First-principles data

r²SCAN gives YbAg3Al2 in Cmmm a reflectance (450 nm) of 50 %, a reflectance (550 nm) of 54 %, a reflectance (633 nm) of 57 % and a reflectance (650 nm) of 58 %.
r²SCAN+rVV10 gives CsCuSbSe3 in P2_1/m a quadrupole coupling size (Cu) of 22.6 MHz, a highest NQR line (Cu) of 12.5 MHz, a field gradient Vzz (Sb) of -1.20 ×10²¹ V/m², a field gradient's asymmetry (Sb) of 0.70, a quadrupole coupling size (Sb) of 15.7 MHz and a highest NQR line (Sb) of 4.36 MHz.